formula; space group; functional; result
Ni2ScGeO6; P1; r²SCAN+U; "magnitude of e²qQ/h at the Ge site 20.7 MHz; maximum germanium nuclear quadrupole resonance (NQR) frequency 3.41 MHz"
ZrNiAuIn; F-43m; DFT (r2SCAN); density of states at the Fermi energy 0.48 per eV per atom
C16H12N2; P21/c; r²SCAN+rVV10; me* 4.30 m0
Sr3YIr8; R3m; DFT (r2SCAN); "ρ × λ (worst axis) 22.4 ×10⁻¹⁶ Ω m²; spin polarization P of the electric current 27 %"